crystal & space group & case & functional & remark & result \\
\hline
interstitial O in the Σ5 (310)[001] symmetric tilt GB of CaF2-structured CoSi$_2$ & - & areal solute density 1/0.89 nm⁻² & DFT-PBEsol & not checked against measurements; on the faces it's nearly two separate defects; the fracture surfaces are metastable & Rice-Wang change in the work of separation per solute atom (negative if embrittling) (solute at its most stable site on either fracture surface) -2.00 eV \\
amorphous InGaZnO4 & - & reaction In-O + NH3 → In-NH2 + H-O of one molecule with one In-O bond, at one 2.12 Å bond picked for a low transition state, with the attacked In bonded to 6 O, and the leaving O to 1 Zn and 2 In at angles of 116° and 138° to the bond, with the molecule beside it, before it reacts & r²SCAN+rVV10 & a learned potential made the glass; other bonds change too & Bader charge of the attacked In 1.95 e; Bader charge of the leaving O -1.27 e; Bader charge of the molecule's N -1.32 e; Bader charge of the transferred H 0.46 e \\
β-Si3N4(0001) with 6.0 NH2 and 6.0 NH per nm² & - & reaction N-H* + N-Si(SiCl3)Cl2* → (N)2Si(SiCl3)Cl* + HCl (later ligand exchange; following N-H* + Si2Cl6 → N-Si(SiCl3)Cl2* + HCl; the grafted Si is bonded to one NH of the surface; SiCl3 = trichlorosilyl), 1.50 nm² cell & RPBE//r²SCAN+rVV10 & r2SCAN+rVV10 missed its lab check on barriers; may be largely strain; other bonds change too; the saddle may be that of another motion & reverse barrier (largest rise from a minimum to a saddle) 0.58 eV \\
Si-O scission by HF(aq) + H$_3$O⁺(aq) in SiF$_3$-OTi(OH)$_3$ (Ti silicate cluster) & - & 3 additional explicit water molecules, 1 M preassociated etchant, associative pathway & LC-ωPBE-D3(BJ)/SMD//B3LYP-D4 & this method missed its lab check; the metal has fewer neighbors than in many solids, so may react far more easily than its film; the metal may hold too few waters; forms with a further bridge, which can be much lower, were left out & Gibbs energy barrier at 25 °C (largest rise from the reactants or any minimum reached first, even off the path) 34.6 kJ/mol; log10 of the Eyring rate per bond in s⁻¹ (25 °C, 1 mol/L of preassociated etchant) 6.7 \\
COH adsorbed on the Al-terminated Ni$_2$Al$_3$(10$\bar{1}$1) surface & - & - & optB88-vdW//rev-vdW-DF2 & the same calculation in rev-vdW-DF2 missed its lab check & formation energy (against CH4(g), H2O(g) and H2(g)) 1.44 eV \\
corundum (Al$_2$O$_3$) & - & manganese replacing aluminum (Mn$_{Al}$), total magnetization (μB): 3 for q = +1, 4 for q = 0 & DFT-r2SCAN & a lower electronic state was found; such values missed their lab check & relaxation energy (charge +1, from the geometry of charge 0) 1.30 eV; Huang Rhys factor (charge +1, from the geometry of charge 0) 17; effective phonon energy (charge +1, along the +1/0 configuration coordinate) 66 meV; relaxation energy (charge 0, from the geometry of charge +1) 1.44 eV; Huang Rhys factor (charge 0, from the geometry of charge +1) 20; effective phonon energy (charge 0, along the +1/0 configuration coordinate) 66 meV \\
amorphous In-Ga oxide (In:Ga = 1:2) & - & O atom (bonded to 1 In and 2 Ga; 3.22 Å from the defect) at an O vacancy holding one H (charge -1; as H on metal; the missing O was bonded to 3 Ga; nearest metals Ga at 1.6 Å, In at 2.2 Å, Ga at 2.3 Å, Ga at 2.9 Å and Ga at 3.4 Å) & DFT-r2SCAN & such values missed their lab check; a learned potential made the glass; metals trap two of the electrons, and in HSE06 such forms are almost never as stable as charge +1 & quadrupole coupling C_Q of ¹⁷O 4.18 MHz; field-gradient asymmetry η 0.08 \\
the reaction Si3H8* → SiH3SiHSiH3* + H* on Si-terminated tetragonal WSi2(112) precovered with 9.6 CO per nm² & - & 1.24 nm² cell & RPBE//rev-vdW-DF2 & the layer has a lower arrangement that the search missed; the surface itself rearranges; counts from the reactant's rearranged layer; the top may be too high, as its layer is in a higher form than the reactant's; the search may have missed a lower arrangement of the layer; may include a further rebuilding of the surface; the layer is metastable; the top lies below the separated reactants or products & energy of the transition state relative to the gas-phase reactant 2.00 eV; energy of the transition state less that on the clean surface, both relative to the gas 1.30 eV \\
a-InGaO (In:Ga = 2:1) & - & O atom (bonded to 3 In and 1 Ga; 3.75 Å from the defect) at an O vacancy holding one H (charge +1; as H on metal; the missing O was bonded to 4 In; nearest metals In at 2.1 Å, In at 2.1 Å, In at 2.4 Å, In at 2.5 Å and Ga at 3.4 Å) & DFT-r2SCAN & such values missed their lab check; a learned potential made the glass & quadrupole coupling C_Q of ¹⁷O 2.03 MHz; field-gradient asymmetry η 0.71 \\
MgZnO2 (Pmc21) with Si on 3.12% of the Mg sites (6.6×10²⁰ cm⁻³) & - & ordered alloy, periodic array of neutral dopants, at the undoped r2SCAN lattice, no spin-orbit coupling & DFT-r2SCAN & not checked against measurements & shift on doping of the lowest level into which the valence band edge splits -0.050 eV; spectral weight of the lowest level into which the valence band edge splits 26 %; shift on doping of the second-lowest level into which the valence band edge splits 0.039 eV; spectral weight of the second-lowest level into which the valence band edge splits 57 % \\
HfO$_2$(001) (monoclinic, aminated, 3.8 bridging NH$_2$ + 3.8 bridging OH per nm²) & - & F atom (bonded to B) of intact adsorbed BF3, adsorption density 0.95 nm⁻² & r²SCAN+rVV10 & the surface is metastable, as it has a lower form & bond length F-B 1.36 Å; height above the adsorbate-free surface's top heavy atom 2.0 Å \\
TaC & Fm-3m & Na migration by the vacancy mechanism, on Ta's site, paired with a vacancy of Ta & RPBE on r²SCAN geometries & not checked against measurements & solute-vacancy binding energy (positive if they attract) -0.18 eV \\
antiparallel bilayer of Sb2Te3 in AbCaB BaCbA stacking & - & stacking written from the bottom layer up, anion sites capitalized & optB86b-vdW & not checked against measurements; sensitive to the choice of valence shells & energy relative to AbCaB CbAcB stacking 157.81 meV per unit cell; interlayer spacing between the facing atomic planes 3.852 Å \\
CdF$_2$ (bulk) & Fm-3m & etch reaction CdF2(s) + 2 HI(g) → CdI2(g) + 2 HF(g) & RPBE//r²SCAN+rVV10 & only r2SCAN+rVV10 has a lab check's verdict & overall reaction energy per atom removed -0.82 eV \\
Al adsorbed on free-standing single-layer SnO & - & - & rev-vdW-DF2 & the same atoms are lower as another defect; an unsure charge correction; such values missed their lab check & transition level above valence band (-1/-2) 3.91 eV; transition level below conduction band (-1/-2) -0.86 eV; transition level relative to the vacuum level (-1/-2) -1.67 eV \\
luzonite Ga$_{0.75}$Al$_{0.25}$As & P$\bar{4}$3m & niobium replacing gallium (Nb$_{Ga}$), chemically ordered alloy & DFT-r2SCAN & - & distance from the Nb atom to its nearest neighbour, As (charge +2) 2.50 Å; displacement of the Nb atom from the lattice site (charge +2) 0.03 Å; distance from the Nb atom to its nearest neighbour, As (charge +1) 2.53 Å; displacement of the Nb atom from the lattice site (charge +1) 0.02 Å; distance from the Nb atom to its nearest neighbour, As (charge 0) 2.56 Å; displacement of the Nb atom from the lattice site (charge 0) 0.01 Å \\
BN & F-43m & Mg on B's site next to a vacancy of B, charge -1, spin 1/2, about C1 symmetry, nucleus: B with 4 N at 1.50 to 1.58 Å, 1.53 Å from the atom with the most spin & r²SCAN on HSE06 geometries & the ground state is unsure & quadrupole coupling eQVzz/h of ¹¹B -0.67 MHz; net spin on the atom (in its Voronoi cell) -0.008 electrons \\
amorphous In-Ga-Zn-O (In:Ga:Zn = 3:2:1) & - & Ga atom (with a share of the trapped electrons; neighbours O at 1.84, 1.91 and 1.96 Å; nearest metal Ga at 2.54 Å; 3.81 Å from the defect) at an O vacancy holding one H (charge -1; as H on metal; the missing O was bonded to 2 In and 2 Ga; nearest metals Ga at 1.7 Å, Ga at 1.9 Å, In at 2.9 Å, In at 3.4 Å and In at 3.4 Å) & HSE06 ΔSCF on r²SCAN geometries & not checked against measurements; a learned potential made the glass; it may ionize in a larger cell; metals trap two of the electrons, and in HSE06 such forms are almost never as stable as charge +1; includes a lasting rearrangement of the glass; without the cell's charged background, about 0.2 eV higher per unit of positive charge & core-level Ga 2p binding-energy shift (relative to its element's mean in the defect-free film) -0.52 eV \\
gaseous Cr(C7H8)(C7H5N) (C7H8 has SMILES Cc1ccccc1, C7H5N has SMILES N#Cc1ccccc1) & - & from the crystal with space group Pbca, 8 formula units per primitive cell & rev-vdW-DF2 & - & dipole moment 4.82 D; lowest harmonic wavenumber 33 cm-1; mean Cr-C bond length 2.139 Å \\
a-GaZnO (Ga:Zn = 5:1) & - & O atom (bonded to 1 Ga and 2 Zn; 3.61 Å from the defect) at interstitial H (charge +1; as a hydroxyl; nearest metals Ga at 2.4 Å, Ga at 2.5 Å, Ga at 2.9 Å, Ga at 3.0 Å and Ga at 3.0 Å) & LAK on r²SCAN geometries & such values missed their lab check; a learned potential made the glass & quadrupole coupling C_Q of ¹⁷O 4.71 MHz \\
SnF$_4$ (bulk) & I4/mmm & etch reaction SnF4(s) + 2 H2(g) → SnH2F2(g) + 2 HF(g) & HSE06-D3(BJ)//r²SCAN+rVV10 & only r2SCAN+rVV10 has a lab check's verdict & overall reaction energy per atom removed 1.91 eV \\
Se-substituted cubic BN (F-43m) ([Se] = 1.3×10²¹ cm⁻³, 1.56% of N sites) & - & periodic neutral impurities, r2SCAN lattice of the undoped host, spin-orbit coupling neglected & HSE06 on r²SCAN geometries & this method missed its lab check & optical effective mass (undoped host with as many electrons in rigid bands) 0.407 m_e; unscreened plasma energy (undoped host with as many electrons in rigid bands) 2.12 eV \\
gaseous SiCl(SH) & - & name: chloro(sulfanyl)silicon & G0W0@ωB97X-D3(BJ)//ωB97X-D3(BJ) & - & binding energy of occupied level 7 (counted from the highest, with levels of like energy grouped) 16.7 eV \\
antipolar orthorhombic (Pbca) HfO2 with Mg on 6.25% of the cation sites and compensating vacancies on 3.12% of the O sites & - & clamped to the polar phase's (001) plane at -2% biaxial strain, in its own lowest orientation, one quasi-random Hf30Mg2O62 cell & r²SCAN+rVV10 & not checked against measurements & energy relative to the polar Pca21 film -45.5 meV per formula unit \\
a Si dangling bond (backed by three O) near the interface of SiO2 on Si0.75Ge0.25(001) strained to Si & - & 3.6 Å into the amorphous SiO2 from interface 2, total charge 0, reaction: Si• + H2S → Si-SH + H & HISS & one path at one site in one model; not checked against measurements & forward barrier 0.21 eV; reverse barrier 0.20 eV; reaction energy (final less initial state) 0.01 eV \\
SiHCl$_3$ on Si-terminated tetragonal MoSi$_2$(112) with 5.6 preadsorbed I atoms per nm² & - & lateral cell area: 1.24 nm² & rev-vdW-DF2 & this method missed its lab check on clean surfaces; the surface itself rearranges; the search may have missed a lower arrangement of the layer & adsorption energy (negative if bound) -0.37 eV; change in adsorption energy from the clean surface (positive if weaker) 0.03 eV \\
Si(110)/SiO$_2$/HfO$_2$ stack & - & Hf atom (bonded to 6 O at 1.96 to 2.15 Å; 5.2 Å from the defect's centre; 1.3 Å into the amorphous HfO2 from the SiO2/HfO2 interface nearest the channel's lower face) at interstitial H (charge +1; 0.2 Å into the amorphous SiO2 from the SiO2/HfO2 interface nearest the channel's lower face) in a stack & HSE06 ΔSCF & atoms' shifts narrowly missed their lab check; one small model of the interface; a final state kept from drawing electrons into an empty level; the frozen core made Hf's shifts 21% too large in test molecules & core-level Hf 4f binding-energy shift (relative to the mean line inside the amorphous HfO2 without the defect) 0.05 eV \\
β-SiC & - & gallium replacing silicon (Ga$_{Si}$), 3C polytype, charge 0, spin 1/2, about C3v symmetry, nucleus: Si with 4 C at 1.86 to 1.90 Å, 1.86 Å from the atom with the most spin, mean of 3 alike & DFT-HSE06 & - & net spin on the atom (in its Voronoi cell) 0.003 electrons; net s spin on the atom (in its PAW sphere) -0.002 electrons; net p spin on the atom (in its PAW sphere) -0.003 electrons; net d spin on the atom (in its PAW sphere) 0.008 electrons \\
Al on Ga's site with added H near the interface of amorphous SiO2 on β-Ga2O3(-201) & - & at a depth of 2.5 Å inside the β-Ga$_2$O$_3$, measured from interface 1 & DFT-HSE06 & one site in one model; its depth differs with its charge & net spin moment (charge state +2) 1 μB; largest Hirshfeld spin of one atom, on O (charge state +2) 0.56 μB \\
an antiparallel bilayer of CdCl2 on GaSe in AbbA AcB stacking & - & sites lettered from the bottom, anions in capitals, strained to a common lattice & optB86b-vdW & not checked against measurements; sensitive to the choice of valence shells & energy relative to AbbA BaC stacking 62.97 meV per unit cell; interlayer spacing between the facing atomic planes 3.723 Å \\
PbSe & Fm$\bar{3}$m & cleavage along the (100) plane, both surfaces Pb–Se terminated, initial interplanar distance 3.09 Å at the cleavage plane & HSE06 on r²SCAN geometries & not checked against measurements & relaxed work of separation (both faces together, in the 1×1 cell) 0.399 J/m² \\
the reaction HCOOH* → HCOO* + H* on Rh(211) precovered with 1.7 (Cp) per nm² & - & 1.78 nm² cell & optB88-vdW//rev-vdW-DF2 & the same calculation in rev-vdW-DF2 missed its lab check on clean surfaces' barriers; the search may have missed a lower arrangement of the layer; any barrier to entering the layer is left out & energy of the transition state relative to the gas-phase reactant -0.76 eV \\